DFT results

crystal  space group  case  theory  remark  result
Sc5Ge3  P63/mcm  +3% biaxial strain in the (0001) plane, other dimensions held  DFT-PBEsol  -  total energy per atom referenced to zero strain 26.74 meV atom⁻¹; half-trace of the in-plane stress tensor (compression negative) 6.764 GPa
BaNa₂GeSSe₃  Cm, no. 8  -  DFT-PBEsol  -  electron effective mass 0.46 m_e
Cd3MgO  Pm-3m  -  OFR2  -  volume per atom 19.8 Å³/atom
Pb₂Sn₃HgTe₆  C2/m, no. 12  -2.4% strain applied along the [010] axis  DFT (r2SCAN)  -  volume per atom 32.3 Å³/atom
YCu₂BiO₂Se₂  Cmm2, no. 35  pressurized to 10 GPa  GW (G0W0@r2SCAN)  -  theoretical band gap 2.08 eV
TiAu₃  Pmmn, no. 59  -  DFT (LDA)  doubtful: it includes the strain energy of another functional's geometry  ΔH_f -0.36 eV atom⁻¹
LaMnAl₆  P4/mmm, no. 123  magnetic moments reversed on every other (001) plane  DFT (r2SCAN)  -  a-axis lattice constant 4.250 Å; unit-cell edge length c 8.672 Å; density ρ 3.771 g/cm³; average nearest-neighbor distance ⟨d_NN⟩ 2.651 Å
TaV₇  I4/mmm, no. 139  pressurized to 8 GPa  HISS  -  volume per atom 13.2 Å³/atom
LiCd₂InSe₄  I4̄2m, no. 121  biaxially strained by +3% in the (001) plane, cell otherwise fixed  PBE0  -  theoretical band gap 2.52 eV
CuHg₂AlSe₄  Cm, no. 8  -  DFT (r2SCAN)  -  volume per atom 25.4 Å³/atom
TiMoSi2C4  P3m1  -  PET-OMat-S (machine-learned potential)  -  G_VRH 73.53 GPa; polycrystalline Young's modulus (Hill) 195.2 GPa; C11 318.2 GPa; C12 113.8 GPa; C13 115.5 GPa; C33 373.8 GPa
SrCaMg2Cu4  P4/mmm  -2% uniaxial strain along [100]  DFT-PBEsol  -  density of electronic states g(E) within roughly 0.4 eV on either side of the Fermi level 0.432 states/eV per atom; total energy per atom referenced to zero strain 0.404 meV atom⁻¹; uniaxial stress (tension positive) -0.282 GPa
Ca4FeNi2C5  C2/m  +3% biaxial strain in the (001) plane  hybrid DFT (HSE06)  not the ground state  magnetic moment per atom 0.25 μB/atom
LaSnTe₃  P3̄1m, no. 162  -  rev-vdW-DF2  -  ΔH_f -0.76 eV atom⁻¹
AgPbSeF  P4/nmm  +2% biaxial strain in the (001) plane  DFT (r2SCAN)  -  m_h* (harmonic average over directions) 0.590 m_e; total energy per atom referenced to zero strain 3.772 meV atom⁻¹; half-trace of the in-plane stress tensor (compression negative) 1.520 GPa
Fe₄ZnGa₃  R3̄m, no. 166  -0.8% strain applied along the [11̄00] axis  DFT-PBEsol  -  volume per atom 11.6 Å³/atom